| Formula | Space group | System | Method | Result | experiment |
|---|---|---|---|---|---|
| wurtzite AlSb | - | -2.25% biaxial strain in (0001), no Poisson relaxation | DFT-HSE06 | computed band gap 1.6 eV | unstrained AlSb (sphalerite, F-43m): band gap 1.6 eV (298 K) |
| BaCu2HfS4 | I222, No. 23 | under uniaxial strain of -1.2% in the [100] direction | DFT-HSE06 | computed direct band gap 2.587 eV | - |